Formula; Space group; System; Theory; Remark; Result; experimental value
CaMg2PAs; P3m1; -; PBEsol on HSE06 bands + SOC; -; "isotropically averaged electron mobility μ_e at 300 K 81.65 cm2/V·s; electron mobility in the ab plane at 300 K 110.9 cm2/V·s; c-axis electron mobility μ_n (300 K) 23.09 cm2/V·s; hole mobility at 300 K averaged over x, y and z 85.91 cm2/V·s; basal-plane hole mobility at 300 K 61.00 cm2/V·s; hole mobility along the c axis at 300 K 135.7 cm2/V·s"; -
half-Heusler ZrIrAs; -; -; PBEsol on HSE06 bands + SOC; -; "isotropically averaged electron mobility μ_e at 300 K 1747 cm2/V·s; hole mobility at 300 K averaged over x, y and z 330.8 cm2/V·s"; -
Ge1 Nb1 Rh1; F-43m; ε_[110] = +0.5%, uniaxial; PBEsol on HSE06 bands + SOC; -; "isotropically averaged electron mobility μ_e at 300 K 897.7 cm2/V·s; longitudinal electron mobility (parallel to stress, 300 K) 891.8 cm2/V·s; mean electron mobility transverse to the applied stress at 300 K 900.6 cm2/V·s; hole mobility at 300 K averaged over x, y and z 263.7 cm2/V·s; μ_h along the stress axis at 300 K 296.4 cm2/V·s; μ_p (⊥ stress, avg., 300 K) 247.3 cm2/V·s"; -
Ag1 Na1 Se1; F-43m; -; PBEsol on HSE06 bands + SOC; -; isotropically averaged electron mobility μ_e at 300 K 323.6 cm2/V·s; -
Al1 Ir1 Mg1 Ti1; F-43m; -; PBEsol on HSE06 bands + SOC; -; "isotropically averaged electron mobility μ_e at 300 K 10.77 cm2/V·s; hole mobility at 300 K averaged over x, y and z 73.31 cm2/V·s"; -
As1 K1 Sn1; P3m1; -; PBEsol on HSE06 bands + SOC; -; "isotropically averaged electron mobility μ_e at 300 K 1374 cm2/V·s; electron mobility in the ab plane at 300 K 1568 cm2/V·s; c-axis electron mobility μ_n (300 K) 987.6 cm2/V·s; hole mobility at 300 K averaged over x, y and z 86.39 cm2/V·s; basal-plane hole mobility at 300 K 34.41 cm2/V·s; hole mobility along the c axis at 300 K 190.3 cm2/V·s"; -
ScAlN2; Pmmn; -; PBEsol on HSE06 bands + SOC; -; "isotropically averaged electron mobility μ_e at 300 K 199.2 cm2/V·s; hole mobility at 300 K averaged over x, y and z 152.5 cm2/V·s"; -
ordered Mg0.5Zn0.5O; R3m; -; PBEsol on HSE06 bands + SOC; -; "isotropically averaged electron mobility μ_e at 300 K 230.3 cm2/V·s; electron mobility in the ab plane at 300 K 231.2 cm2/V·s; c-axis electron mobility μ_n (300 K) 228.6 cm2/V·s"; -
Al1 Re1 Sn1; P4/nmm; -; PBEsol on HSE06 bands + SOC; -; "isotropically averaged electron mobility μ_e at 300 K 176.2 cm2/V·s; electron mobility in the ab plane at 300 K 152.6 cm2/V·s; c-axis electron mobility μ_n (300 K) 223.5 cm2/V·s; hole mobility at 300 K averaged over x, y and z 204.2 cm2/V·s; basal-plane hole mobility at 300 K 301.1 cm2/V·s; hole mobility along the c axis at 300 K 10.47 cm2/V·s"; -
ordered In0.25Al0.75N; P3m1; +2.4% equibiaxial strain in (0001); PBEsol on HSE06 bands + SOC; -; "isotropically averaged electron mobility μ_e at 300 K 536.7 cm2/V·s; average in-plane electron mobility at 300 K (strain plane) 594.1 cm2/V·s; mobility of electrons along the normal to the strained plane at T = 300 K 421.8 cm2/V·s; hole mobility at 300 K averaged over x, y and z 22.25 cm2/V·s; mean μ_p within the strained plane at T = 300 K 33.35 cm2/V·s; hole mobility perpendicular to the strained plane at 300 K 0.040 cm2/V·s"; -
aluminium nitride; P42/mnm; ε_[110] = +1.5%, uniaxial; PBEsol on HSE06 bands + SOC; -; "isotropically averaged electron mobility μ_e at 300 K 1081 cm2/V·s; longitudinal electron mobility (parallel to stress, 300 K) 1092 cm2/V·s; mean electron mobility transverse to the applied stress at 300 K 1076 cm2/V·s; hole mobility at 300 K averaged over x, y and z 81.66 cm2/V·s; μ_h along the stress axis at 300 K 61.23 cm2/V·s; μ_p (⊥ stress, avg., 300 K) 91.88 cm2/V·s"; "unstrained AlN (P63mc): electron mobility = 426 cm²/(V s); unstrained AlN (wurtzite, P63mc): hole mobility = 14 cm²/(V s) (300 K, intrinsic)"
S2 Sn1 Zn1; R3m; -; PBEsol on HSE06 bands + SOC; -; "isotropically averaged electron mobility μ_e at 300 K 22.57 cm2/V·s; electron mobility in the ab plane at 300 K 28.54 cm2/V·s; c-axis electron mobility μ_n (300 K) 10.62 cm2/V·s; hole mobility at 300 K averaged over x, y and z 38.19 cm2/V·s; basal-plane hole mobility at 300 K 17.08 cm2/V·s; hole mobility along the c axis at 300 K 80.41 cm2/V·s"; -
C3 Ge1 Si3 Sn1; Cm; -0.5% equibiaxial strain in (010); PBEsol on HSE06 bands + SOC; -; "isotropically averaged electron mobility μ_e at 300 K 2030 cm2/V·s; average in-plane electron mobility at 300 K (strain plane) 2172 cm2/V·s; mobility of electrons along the normal to the strained plane at T = 300 K 1746 cm2/V·s; hole mobility at 300 K averaged over x, y and z 545.7 cm2/V·s; mean μ_p within the strained plane at T = 300 K 790.9 cm2/V·s"; -
B2 Ga1 In1 N4; I-42m; ε_[001] = -0.8%, uniaxial; PBEsol on HSE06 bands + SOC; -; "isotropically averaged electron mobility μ_e at 300 K 568.0 cm2/V·s; longitudinal electron mobility (parallel to stress, 300 K) 580.4 cm2/V·s; mean electron mobility transverse to the applied stress at 300 K 561.8 cm2/V·s; hole mobility at 300 K averaged over x, y and z 91.83 cm2/V·s; μ_h along the stress axis at 300 K 90.81 cm2/V·s; μ_p (⊥ stress, avg., 300 K) 92.34 cm2/V·s"; -
ordered Ge0.125Si0.875; Pmm2; -; PBEsol on HSE06 bands + SOC; -; "isotropically averaged electron mobility μ_e at 300 K 781.1 cm2/V·s; hole mobility at 300 K averaged over x, y and z 725.7 cm2/V·s"; -
ordered Si0.5Ge0.5; Imm2; -0.8% equibiaxial strain in (001); PBEsol on HSE06 bands + SOC; doubtful; "isotropically averaged electron mobility μ_e at 300 K 5177 cm2/V·s; average in-plane electron mobility at 300 K (strain plane) 4515 cm2/V·s; mobility of electrons along the normal to the strained plane at T = 300 K 6501 cm2/V·s; hole mobility at 300 K averaged over x, y and z 1551 cm2/V·s; mean μ_p within the strained plane at T = 300 K 1510 cm2/V·s; hole mobility perpendicular to the strained plane at 300 K 1632 cm2/V·s"; -